First-principles data

formula, symmetry, experiment, theory, ΔEf [eV per atom]
AlNaPH, "P3m1, #156", -, r2SCAN meta-GGA, -0.57
ordered Cd0.8Zn0.2Te, "R3m, #160", -, r2SCAN+rVV10, -0.51
PdCs2As2, "Cmcm, #63", -, r2SCAN+rVV10, -0.66
Ag2CaO4, "I41/a, #88", -, r2SCAN meta-GGA, -1.11
Mg3BO5H2F, "Pm, #6", -, r2SCAN meta-GGA, -2.59
MoZrN2, "Pnma, #62", -, r2SCAN meta-GGA, -1.28
V3O5, "P-1, #2", V3O5 (P2/c): formation enthalpy -462 kcal/mol (298 K), r2SCAN+U, -2.52
SnFeAg2Se4, "Pmn21, #31", "SnFeAg2Se4 (phase not stated): formation enthalpy -252.4 kJ/mol (298 K, second of two phase regions, EMF of galvanic cells)", r2SCAN+rVV10, -0.28
W2ScFeO8, "P-1, #2", -, r2SCAN+U, -2.45
Ti8O13, "R-3, #148", -, r2SCAN+U, -3.17
2H-MoSe2, -, "formation enthalpy -234.4 kJ/mol, or -0.8098 eV/atom (298 K, fluorine combustion calorimetry)", r2SCAN+rVV10, -0.76
Ru2ThB2, "Fddd, #70", -, r2SCAN meta-GGA, -0.64
Pt2Si3, "P63/mmc, #194", -, r2SCAN meta-GGA, -0.54
KLiSe, P4/nmm, -, r2SCAN+rVV10, -1.42
Sr6Cu3N5, P42mc, -, r2SCAN meta-GGA, -0.62
Ta3Sr2NaO9, "P-3m1, #164", -, r2SCAN meta-GGA, -3.07